Q: What does sX-LDA give for the (100) facet of Al2InP2Sb (space group I-4m2) (d_slab = 8.2 Å)?
A: The ionization potential is 5.33 eV.

Task: estimate the HSEsol result for CoTi3Zr3Se2 (space group P-62m).
Answer: DOS near EF (about ±0.4 eV) 0.482 states/eV per atom, modulus of rigidity (Hill average) 91.91 GPa, VRH Young's modulus 230.1 GPa, elastic tensor component C11 257.5 GPa, elastic tensor component C12 95.48 GPa and elastic tensor component C13 105.4 GPa

Q: What does DFT-r2SCAN give for ZnRuLaSr2BaO8 (space group Amm2)?
A: The cell volume per atom is 14.3 Å3/atom.

Q: What does PET-OMat-S+D3(BJ) (machine-learned potential) give for Bi5SbS4Te5 (space group P3m1)?
A: The elastic tensor component C44 is 21.54 GPa and the Hill-averaged Poisson ratio is 0.297.

Task: estimate the DFT-HSE06 result for substitutional platinum on the lead site in pyrite-type PbO2 (1 in every 8 substituted) (remark: doubtful: it includes the strain energy of another functional's geometry).
Answer: substitutional energy 1.04 eV

Task: estimate the DFT-HSE06 result for substitutional copper on the gold site in Au4KFrP2 (space group I-4m2) (1 in every 16 substituted).
Answer: calculated largest gap near EF 1.440 eV and calculated energy gap between occupied and unoccupied states 1.440 eV

Q: What does PET-OMat-S (machine-learned potential) give for the (101) facet of Co4Fe2CGe2 (space group I4/mmm) (d_slab = 16.5 Å)?
A: The surface formation energy is 1.62 J/m2.

Task: estimate the PET-MAD-S 1.6 (machine-learned potential) result for Ga2In4B2As7N (space group Cm) (middle dopant–dopant configuration).
Answer: E(pair) − E(isolated defects) -1.180 eV

Q: What does DFT-r2SCAN give for the (110) surface of LaYAl2 (space group P4/mmm) (10.3 Å film)?
A: The average nearest-neighbor distance ⟨dNN⟩ is 3.133 Å, the height difference between the highest and lowest nuclei in the film is 8.576 Å and the shortest interatomic distance d_min is 3.076 Å.

Task: estimate the DFT-HSE06 result for the (11-20) facet of Th2N2S (space group P-3m1) (d_slab = 12.0 Å).
Answer: electron affinity χ 1.81 eV

Task: estimate the DFT-PBEsol result for Sc6Sb2P (space group P-62m).
Answer: bulk modulus B 89 GPa

Task: estimate the DFT-r2SCAN result for a neutral native carbon interstitial in VNb3Ta4C8 (space group P2/m) (supercell size: 32 atoms).
Answer: maximum host-atom displacement 0.553 Å

Q: What does DFT-PBEsol give for the (100) facet of La2NBi (space group P4/nmm) (d_slab = 4.8 Å)?
A: The surface formation energy is 0.77 J/m2.

Task: estimate the r²SCAN-L result for CuLi5O4 (space group P-1).
Answer: calculated Eg (direct) 1.262 eV

Task: estimate the SCAN+rVV10 result for ScBaB2O6 (space group R-3).
Answer: DOS near EF (about ±0.4 eV) 0.441 states/eV per atom

Q: What does DFT-HSE06 give for Sc2N (space group R-3m)?
A: The calculated band gap Eg is 0.00 eV.

Q: What does HSEsol give for FrAsH (space group C2/m)?
A: The calculated Eg (direct) is 1.167 eV and the harmonic average of the effective mass of holes over crystal directions is 0.587 m₀.

Q: What does DFT-HSE06 give for Zr2AuGe2 (space group P4/mbm) (remark: doubtful: it includes the strain energy of another functional's geometry)?
A: The enthalpy of formation is -0.70 eV per atom.

Q: What does DFT-HSE06 give for Ga3AuSc2 (space group P3m1)?
A: The calculated band gap Eg is 0.00 eV.

Q: What does PET-MAD-S 1.6 (machine-learned potential) give for the (010) facet of Ge3SSeTe (space group Cm) (d_slab = 7.9 Å)?
A: The surface formation energy is 0.28 J/m2.

Q: What does HSE12s give for the (11-20) facet of LuFrSe2 (space group R-3m) (d_slab = 8.2 Å)?
A: The calculated Eg (direct) is 2.721 eV.

Task: estimate the r²SCAN+SOC result for substitutional lead on the antimony site in IrHf6Sb2 (space group P31m) (1 in every 6 substituted) (remark: doubtful: it includes the strain energy of another functional's geometry).
Answer: substitutional energy 1.29 eV

Q: What does AM05 give for the (10-10) facet of Zn2MgO3 (space group P-3m1) (d_slab = 10.4 Å)?
A: The electron affinity χ is 4.68 eV.

Q: What does DFT-PBEsol give for a (0001)-oriented film of Ru3Nb (around 9 angstroms thick, outermost ruthenium swapped out for copper)?
A: The DOS near EF (about ±0.2 eV) is 0.691 states/eV per atom.